compound & space group & functional & formation energy [eV/atom] \\
\hline
triclinic Cs$_{2}$La$_{4}$Th$_{2}$Ge$_{5}$Se$_{7}$ & P1 & r²SCAN & -1.49 \\
TiFeSb & F-43m & r²SCAN & -0.36 \\
Sn3Sb4 & R-3m & r²SCAN+rVV10 & 0.00 \\
rhombohedral YIn$_{2}$O$_{2}$ & R-3m & r²SCAN & -2.14 \\
monoclinic NaLiRh$_{5}$CuAu$_{4}$In$_{20}$ & Cm & r²SCAN & -0.35 \\
monoclinic BeGeN$_{2}$ & P2$_{1}$ & HSE06 & -0.69 \\
BaSn30MoSe32 & P1 & r²SCAN+rVV10 & -0.50 \\
rhombohedral Sc$_{6}$As$_{5}$Se & R3m & r²SCAN & -1.64 \\